Q: What does r²SCAN give for Sr5Zr3F22 in P21212?
A: The nearest-neighbour Zr–F distance is 2.07 Å and the nearest-neighbour Sr–F distance is 2.35 Å.

Task: estimate the r2SCAN+rVV10 result for AuBa$_4$RhZn$_2$ in P$\bar{6}$m2, No. 187.
Answer: CIELAB lightness 76, CIE a* -1, CIE b* 0.00 and CIE 1976 a,b chroma 1